Calculations on ordered PbZr0.5Ti0.5O3 (Pmm2) with vdW-DF-cx (remark: doubtful) yield a conduction-band effective mass of 0.93 mₑ.

With DFT (LDA), we obtain for ordered Ga0.5Al0.5P0.25As0.75 (P-4m2) (+0.5% (001) biaxial strain) a conduction-band effective mass of 0.09 mₑ.

With PBEsol+D3(BJ), we obtain for Zn5S4Se (I-4m2) a conduction-band effective mass of 0.17 mₑ.

Calculations on Al2YLaO6 (P-3m1) with DFT (r2SCAN) yield a conduction-band effective mass of 0.41 mₑ.

With SCAN, we obtain for AlAgO2 (R3m) (pressure: 4.5 GPa) a conduction-band effective mass of 0.36 mₑ.

With rev-vdW-DF2, we obtain for Li6F5Br (P2/m) (pressure: 6 GPa) a conduction-band effective mass of 0.80 mₑ.

Calculations on NbScPb2O6 (Amm2) with LDA+U (remark: doubtful) yield a conduction-band effective mass of 1.04 mₑ.

Calculations on ScAlO3 (R-3c) with DFT (r2SCAN) yield a conduction-band effective mass of 2.25 mₑ.